DFT results

r²SCAN gives an O atom (bonded to 1 In, 1 Ga and 1 Zn; 3.86 Å from the defect) at an O vacancy (charge 0; the missing O was bonded to 1 In and 2 Ga; nearest metals Ga at 1.5 Å, In at 1.7 Å, Ga at 2.5 Å, Zn at 3.3 Å and In at 3.4 Å) in InGaZnO<sub>4</sub> (amorphous, low density, 5.53 g/cm³) (remark: such values missed their lab check; a learned potential made the glass) a quadrupole coupling C_Q of ¹⁷O of 5.10 MHz and a field-gradient asymmetry η of 0.51.